First-principles data

a collision-limit estimate on r2SCAN-D4//PBE0-D3(BJ) run on gas-phase reaction Ti(NMe2)3(OH) → Ti(NMe2)2(OH) + NMe2 (remark: not checked against measurements) finished: log₁₀ of the upper-bound high-pressure-limit rate coefficient in s⁻¹ at 200 °C = -15.0, log₁₀ of the upper-bound high-pressure-limit rate coefficient in s⁻¹ at 300 °C = -8.9, log₁₀ of the upper-bound high-pressure-limit rate coefficient in s⁻¹ at 400 °C = -4.6
r2SCAN with a full core hole run on amorphous InGaZnO4 of low density (4.75 g/cm³), O atom (neighbours Zn at 1.92 Å (which has 4 O), In at 2.00 Å (4 O), In at 2.08 Å (5 O); 2.39 Å from the defect) at an O vacancy (charge +2; the missing O was bonded to 3 In; nearest metals In at 2.4 Å, In at 2.6 Å, In at 2.9 Å, Zn at 3.1 Å and In at 4.0 Å), 1 eV broadening, energy scale calibrated to ZnO's measured peak (remark: such values missed their lab check; a learned potential made the glass) finished: E_onset (O K-edge, σ = 0.25 Mb) = 530.70 eV, spectral centroid Ec of the oxygen K-edge absorption in the range 528 to 548 eV = 538.41 eV, 1st peak energy in O K-XANES (of 4 peaks) = 533.8 eV, O K-edge absorption peak energy (2nd of 4 peaks) = 535.6 eV, O K-edge XAS peak energy E_peak (3rd of 4) = 540.4 eV, X-ray absorption peak energy Ep (O K edge, 4th of 4 peaks) = 543.6 eV